DFT (r2SCAN) run on GaAgGeS4 in I-4 finished: band centre from the valence band top (filled shells, Ge 4s) = -10.08 eV, electrons per atom (filled shells, Ge 4p) = 2.2, electrons per atom (filled shells, S 3p) = 4.6, band centre from the valence band top (filled shells, S 3p) = -2.66 eV
DFT (r2SCAN) run on manganese iron aluminum sulfide MnFeAlS4 in P4_122 finished: band centre from the valence band top (filled shells, S 3p) = -3.36 eV
r2SCAN+rVV10 run on bismuth aluminum selenide BiAl2Se4 in P4/nnc finished: band centre from the valence band top (filled shells, Se 4p) = -2.04 eV
r2SCAN+rVV10 run on calcium silver bismuth chloride CaAgBiCl6 in P-31c finished: band centre from the valence band top (filled shells, Cl 3p) = -2.36 eV
DFT (r2SCAN) run on copper chromium zirconium sulfide CuCrZrS4 in P2/m finished: band centre from the valence band top (filled shells, S 3p) = -3.76 eV
r2SCAN+rVV10 run on potassium sodium tin selenide K3NaSn3Se8 in P4/nbm finished: band centre from the valence band top (filled shells, Se 4p) = -1.58 eV
r2SCAN+U run on sodium barium neptunium bromide NaBaNpBr6 in P-31c finished: band centre from the valence band top (filled shells, Br 4p) = -2.37 eV
r2SCAN+rVV10 run on KCsSiTeSe2 in P-1 finished: band centre from the valence band top (filled shells, Te 5s) = -10.40 eV, electrons per atom (filled shells, Te 5p) = 4.5, band centre from the valence band top (filled shells, Te 5p) = -1.89 eV, electrons per atom (filled shells, Se 4p) = 4.9, band centre from the valence band top (filled shells, Se 4p) = -1.45 eV
r2SCAN+U run on Ce2Br5Cl in Pm finished: band centre from the valence band top (filled shells, Cl 3p) = -2.80 eV
r2SCAN+rVV10 run on sodium cadmium indium bromide NaCdInBr4 in P2_1/m finished: band centre from the valence band top (filled shells, Br 4p) = -2.10 eV
r2SCAN+rVV10 run on Cs3In2P3 in P21/m finished: band centre from the valence band top (filled shells, P 3p) = -1.43 eV
r2SCAN+rVV10 run on cesium strontium protactinium selenide Cs2SrPaSe4 in P2/m finished: band centre from the valence band top (filled shells, Se 4p) = -2.65 eV
r2SCAN+rVV10 run on ThTe2Br2 in C2/m finished: band centre from the valence band top (filled shells, Te 5p) = -2.20 eV, electrons per atom (filled shells, Br 4p) = 5.2, band centre from the valence band top (filled shells, Br 4p) = -3.50 eV
DFT (r2SCAN) run on zinc gallium sulfide ZnGa2S4 in I-42m finished: band centre from the valence band top (filled shells, S 3p) = -2.46 eV
r2SCAN+rVV10 run on NaCs2BAs2 in C2/m finished: band centre from the valence band top (filled shells, As 4p) = -1.55 eV
r2SCAN+U+rVV10 run on thallium vanadium bromide Tl3VBr6 in P2_1/c finished: band centre from the valence band top (filled shells, Br 4p) = -2.04 eV
r2SCAN+rVV10 run on AgGdBaSeS2 in Cmcm finished: band centre from the valence band top (filled shells, Gd 4f) = -4.61 eV, electrons per atom (filled shells, Se 4p) = 5.0, band centre from the valence band top (filled shells, Se 4p) = -2.40 eV, electrons per atom (filled shells, S 3p) = 5.0, band centre from the valence band top (filled shells, S 3p) = -2.08 eV
r2SCAN+rVV10 run on silver tin telluride Ag12SnTe7 in R-3 finished: band centre from the valence band top (filled shells, Te 5s) = -11.63 eV, electrons per atom (filled shells, Te 5p) = 4.6, band centre from the valence band top (filled shells, Te 5p) = -3.07 eV
r2SCAN+rVV10 run on palladium gallium iodide PdGa2I8 in C2/m finished: band centre from the valence band top (filled shells, I 5p) = -1.82 eV
r2SCAN+rVV10 run on Ba3In2Sb4 in C2/c finished: band centre from the valence band top (filled shells, Sb 5s) = -8.83 eV, electrons per atom (filled shells, Sb 5p) = 4.3, band centre from the valence band top (filled shells, Sb 5p) = -1.84 eV
r2SCAN+rVV10 run on ZrBa2SeS3 in Immm finished: band centre from the valence band top (filled shells, S 3p) = -1.63 eV
r2SCAN+rVV10 run on cesium copper thorium selenide Cs2Cu2ThSe4 in C2/m finished: band centre from the valence band top (filled shells, Th 5f) = -1.84 eV, electrons per atom (filled shells, Se 4p) = 4.8, band centre from the valence band top (filled shells, Se 4p) = -2.98 eV
r2SCAN+rVV10 run on AgLi2AsI6 in R3 finished: band centre from the valence band top (filled shells, I 5p) = -1.93 eV
r2SCAN+rVV10 run on cesium cerium sulfide CsCeS2 in R-3m finished: band centre from the valence band top (filled shells, S 3p) = -2.99 eV
r2SCAN+rVV10 run on rubidium protactinium chloride RbPaCl5 in C2/c finished: band centre from the valence band top (filled shells, Cl 3p) = -4.00 eV
r2SCAN+rVV10 run on ZrCuCsTeSe2 in Cmcm finished: band centre from the valence band top (filled shells, Te 5s) = -11.89 eV, electrons per atom (filled shells, Te 5p) = 4.7, band centre from the valence band top (filled shells, Te 5p) = -3.31 eV, electrons per atom (filled shells, Se 4p) = 4.8, band centre from the valence band top (filled shells, Se 4p) = -3.57 eV
DFT (r2SCAN) run on barium silver scandium sulfide BaAgScS3 in P2_1/m finished: band centre from the valence band top (filled shells, S 3p) = -2.58 eV
DFT (r2SCAN) run on sodium silver aluminum arsenide Na2AgAlAs2 in Ibam finished: band centre from the valence band top (filled shells, As 4p) = -2.52 eV
r2SCAN+rVV10 run on Ga3AsTe2Se in Cm finished: band centre from the valence band top (filled shells, As 4p) = -3.27 eV, electrons per atom (filled shells, Te 5s) = 1.7, band centre from the valence band top (filled shells, Te 5s) = -11.21 eV, electrons per atom (filled shells, Te 5p) = 4.1, band centre from the valence band top (filled shells, Te 5p) = -2.85 eV, electrons per atom (filled shells, Se 4p) = 4.5
r2SCAN+rVV10 run on Cs2SrGeBr6 in Fm-3m finished: band centre from the valence band top (filled shells, Br 4p) = -1.85 eV
r2SCAN+rVV10 run on cesium strontium bismuth bromide CsSrBiBr6 in P312 finished: band centre from the valence band top (filled shells, Br 4p) = -1.10 eV
r2SCAN+rVV10 run on lead cadmium selenide Pb3CdSe4 in R-3m finished: band centre from the valence band top (filled shells, Se 4p) = -2.70 eV